Calculated properties

formula; symmetry; functional; remark; result
MgZr2Rh; P4mm; optB88-vdW; -; lowest optical phonon at the zone centre (negative if imaginary) 124.1 cm⁻¹
Mo6RuCo; Pm-3, #200; r2SCAN+rVV10; -; volume 14.8 Å³/atom
NaIrSe2; R3m, #160; PET-OMat-S (machine-learned potential); -; bulk modulus 55 GPa
In6Al2P5As3; Cm, #8; r2SCAN; without LO-TO splitting; highest zone-center phonon frequency 405 cm-1